DFT results

* GeBi2Sb2Te7 in P-3m1: LDA conduction-band effective mass 0.11 m_0
* C14H4S12 in P-1, under biaxial strain of +1.2% in the (010) plane: LDA conduction-band effective mass 2.39 m_0